Computed values

La2Mn2RhSi5 (space group Ibam) by PBE => volume 17.3 Å³ per atom
hexagonal Ga$_{2}$AsCl (space group #187) by PBE => density of states within about 0.2 eV of the Fermi level 0.229 states/eV per atom